{"formula": "SrYB12", "sg": "P4/mmm", "xc": "r2SCAN meta-GGA", "states at the Fermi level [per eV per atom]": 0.070}
{"formula": "monoclinic CoLa2CaO6", "sg": "P21/c", "xc": "r2SCAN+U", "magnetisation [T]": 0.091}
{"formula": "trigonal WVRbO6", "sg": "P312", "xc": "r2SCAN meta-GGA", "quadrupole coupling size (O) [MHz]": 1.12, "highest NQR line (O) [MHz]": 0.330}
{"formula": "monoclinic RhCaSi4", "sg": "C2/m", "xc": "r2SCAN meta-GGA", "colour CIELAB (L*)": 77, "colour CIELAB (a*)": 1, "colour CIELAB (b*)": 3, "colour CIELAB (C*)": 3}